compound  case  method  remark  result
polar o-Hf0.5Zr0.5O2 with 12.5% of the cations replaced by Lu and 3.12% of the O sites left vacant as compensation  σ = 0, Hf14Zr14Lu4O62 SQS (one configuration), monodomain, direction 1 = longest axis, direction 3 = +P defined from the fluorite structure  r2SCAN+rVV10  not checked against measurements  piezoelectric constant e31 0.12 C/m²; piezoelectric constant e32 -1.11 C/m²; piezoelectric constant e15 0.22 C/m²; piezoelectric constant e24 0.76 C/m²
gas-phase reaction Al(CH3CH(CH2)CH3)Br2 → AlHBr2 + CH3C(CH2)CH3  -  transition-state theory on ωB97M(2)//PBE0-D3(BJ) with Lindemann falloff  the same calculation in ωB97M-V missed its lab check on main-group rates  log10 of the rate constant in s⁻¹ (300 °C, in 100 Pa of N2) 1.2
(101) surface of α-cristobalite SiO2 with a single-silanol density of 4.9 nm⁻²  etch step (*O)2GeF2 + HF(g) → (*O)GeF3 + *OH (HF breaking the Ge-O back bond; once the site has reacted with 1 HF; Ge in place of the reacting Si atom), 1.63 nm² surface cell  rev-vdW-DF2//r2SCAN+rVV10  r2SCAN+rVV10 missed its lab check on barriers  activation barrier (from the adsorbed state) 0.85 eV; transition-state energy (relative to the separated reactants) 0.22 eV; reverse barrier 0.50 eV
an O vacancy near the interface of amorphous Al2O3 on amorphous InGaZn4O7  5.0 Å into the amorphous InGaZn4O7 from interface 2, at a site bonded to 1 Ga + 3 In + 1 Zn  HISS  one site in one model; the glass itself may hold the carrier; not converged with the cell's size; a lower structure may be missing; the same calculation in HSE06 missed its lab check  transition level above valence band of amorphous InGaZn4O7 (+2/0) 3.04 eV